Calculated properties

When a Si atom (bonded to 3 H and N, and to N of the surface) of intact adsorbed SiH3(NMe2) on bare TiN (100) substrate (θ = 0.86 nm⁻²) is calculated with r²SCAN ΔSCF on r²SCAN+rVV10 geometries (remark: its lab check passed, but had no case like this), the binding energy of the Si 2p3/2 photoemission line (zero at the Fermi level, calibrated using one measured line) is 101.68 eV.

We ran r²SCAN with HSE06 band edges on a silicon-for-zinc substitution (Si_{Zn}) in cubic ordered ZnSe0.25S0.75 (space group No. 215) (atomically ordered alloy) (remark: a further charge may be stable) and found that its max. stable charge state q is 2 e and its lower limit of the stable charge states is 0.00 e.

When a tungsten-for-hafnium substitution neighboring a vacancy on the hafnium sublattice (W_{Hf}–V_{Hf}) in ordered Hf0.5Zr0.5O2 (space group No. 7) (spin-1/2 center of approximate C1 symmetry in the -1 charge state, polar o-phase, Hf and Zr ordered on alternate (001) planes) is calculated with PBEsol on HSE06 geometries (remark: this charge is never the stable one), the integrated spin density summed over all Hf sites is -0.01 electrons, the integrated spin density summed over all O sites is 1.02 electrons, the integrated spin density summed over all W sites is 0.00 electrons and the integrated spin density summed over all Zr sites is 0.00 electrons.

When an O atom (bonded to 4 In; 2.90 Å from the defect) at interstitial H (charge -1; as H on metal; nearest metals In at 1.9 Å, In at 1.9 Å, In at 3.1 Å, In at 3.3 Å and Zn at 3.4 Å) in non-crystalline In-Zn oxide of metal composition In:Zn = 5:1 is calculated with r2SCAN meta-GGA (remark: not checked against measurements; a learned potential made the glass; usually not the lowest form at this charge; without the cell's charged background, about 0.2 eV higher per unit of positive charge; with the core hole its sign may differ), the O 1s XPS binding energy shift (initial-state approximation) referenced to the mean of all O sites in the defect-free film is -0.32 eV and the initial-state ΔBE(O 1s) vs. the same atom without the defect is -0.17 eV.